Computed values

r²SCAN gives rhombohedral NaSbSeS in R3m an electric field gradient (EFG) Vzz at sodium nuclei of -0.173 ×10²¹ V/m², a ηQ(Na) of 0.00, a magnitude of e²qQ/h at the Na site of 0.434 MHz, a highest zero-field quadrupole resonance frequency of the Na nuclei of 0.217 MHz, an electric field gradient (EFG) Vzz at antimony nuclei of 0.99 ×10²¹ V/m² and a ηQ(Sb) of 0.00.
r²SCAN gives orthorhombic PbP₆N₁₂H₄ in Fmm2 an electric field gradient (EFG) Vzz at lead nuclei of -14.6 ×10²¹ V/m², a ηQ(Pb) of 0.27, an electric field gradient (EFG) Vzz at hydrogen nuclei of 3.38 ×10²¹ V/m², a ηQ(H) of 0.17, a magnitude of e²qQ/h at the H site of 0.233 MHz and a highest zero-field quadrupole resonance frequency of the H nuclei of 0.185 MHz.
r²SCAN predicts that RbLiScF5 in C2/c has an electric field gradient (EFG) Vzz at rubidium nuclei of 6.21 ×10²¹ V/m², a ηQ(Rb) of 0.08, a magnitude of e²qQ/h at the Rb site of 20.1 MHz, a highest zero-field quadrupole resonance frequency of the Rb nuclei of 10.0 MHz, an electric field gradient (EFG) Vzz at lithium nuclei of -0.019 ×10²¹ V/m² and a ηQ(Li) of 0.90.
r²SCAN gives rhombohedral Na₅Sn₂ in R3̄m an electric field gradient (EFG) Vzz at tin nuclei of 8.46 ×10²¹ V/m² and a ηQ(Sn) of 0.00.
r²SCAN gives rhombohedral Ca₂Ti₇O₁₆ in R3̄ an electric field gradient (EFG) Vzz at calcium nuclei of -1.61 ×10²¹ V/m², a ηQ(Ca) of 0.00, a magnitude of e²qQ/h at the Ca site of 1.58 MHz and a highest zero-field quadrupole resonance frequency of the Ca nuclei of 0.340 MHz.
r²SCAN gives tetragonal SrCu₃Si in P4/nmm an electric field gradient (EFG) Vzz at strontium nuclei of 0.96 ×10²¹ V/m², a ηQ(Sr) of 0.00, a magnitude of e²qQ/h at the Sr site of 7.04 MHz, a highest zero-field quadrupole resonance frequency of the Sr nuclei of 1.17 MHz, an electric field gradient (EFG) Vzz at silicon nuclei of 1.24 ×10²¹ V/m² and a ηQ(Si) of 0.00.
r²SCAN+rVV10 predicts that C14H12ClCoN11 in P21 has an electric field gradient (EFG) Vzz at cobalt nuclei of -12.9 ×10²¹ V/m², a ηQ(Co) of 0.76, a magnitude of e²qQ/h at the Co site of 131 MHz, a highest zero-field quadrupole resonance frequency of the Co nuclei of 26.5 MHz, an electric field gradient (EFG) Vzz at chlorine nuclei of -3.94 ×10²¹ V/m² and a ηQ(Cl) of 0.63.
r²SCAN predicts that SrRuN3 in P2/m has an electric field gradient (EFG) Vzz at strontium nuclei of 4.13 ×10²¹ V/m², a ηQ(Sr) of 0.59, a magnitude of e²qQ/h at the Sr site of 30.5 MHz, a highest zero-field quadrupole resonance frequency of the Sr nuclei of 4.93 MHz, an electric field gradient (EFG) Vzz at ruthenium nuclei of -10.5 ×10²¹ V/m² and a ηQ(Ru) of 0.67.
r²SCAN gives monoclinic EuAsO₂I in P2₁/m an electric field gradient (EFG) Vzz at europium nuclei of 9.89 ×10²¹ V/m², a ηQ(Eu) of 0.80, a magnitude of e²qQ/h at the Eu site of 216 MHz, a highest zero-field quadrupole resonance frequency of the Eu nuclei of 59.1 MHz, an electric field gradient (EFG) Vzz at arsenic nuclei of -27.4 ×10²¹ V/m² and a ηQ(As) of 0.96.
r²SCAN predicts that tetragonal LaYAu₂ in P4/mmm has an electric field gradient (EFG) Vzz at lanthanum nuclei of -7.86 ×10²¹ V/m², a ηQ(La) of 0.00, a magnitude of e²qQ/h at the La site of 39.1 MHz, a highest zero-field quadrupole resonance frequency of the La nuclei of 8.39 MHz, an electric field gradient (EFG) Vzz at yttrium nuclei of 2.61 ×10²¹ V/m² and a ηQ(Y) of 0.00.
r²SCAN+rVV10 gives C20H15FN2O2 in P-1 an electric field gradient (EFG) Vzz at fluorine nuclei of 26.9 ×10²¹ V/m² and a ηQ(F) of 0.17.
r²SCAN+U gives Na3Cr(CO3)(PO4) in P21/m an electric field gradient (EFG) Vzz at phosphorus nuclei of -1.14 ×10²¹ V/m² and a ηQ(P) of 0.24.